Simulation summary

crystal; symmetry; system; theory; density of electronic states g(E) within roughly 0.2 eV on either side of the Fermi level [states/eV per atom]
AgCu6; Immm; (110) surface, 8.4 Å film; GGA-PBEsol; 0.324
NiAu2Sn4 (001) surface; C2/m; 11.5-Å-thick slab; r²SCAN+rVV10; 0.395